Simulation summary

Calculations on monoclinic Ge<sub>3</sub>Si<sub>3</sub>N<sub>8</sub> in Cc with MACE-MPA-0+D3(BJ) (machine-learned potential) yield a Hill shear modulus of 104.7 GPa, an E<sub>VRH</sub> of 265.8 GPa, a ν (Hill average) of 0.270 and an empirical-model Hv of 15.80 GPa.

Calculations on a two-dimensional crystal of monoclinic Hf<sub>3</sub>ZrSSe<sub>7</sub> in Cm (2 layers) with HSE06@PBE yield a theoretical smallest direct gap of 1.280 eV.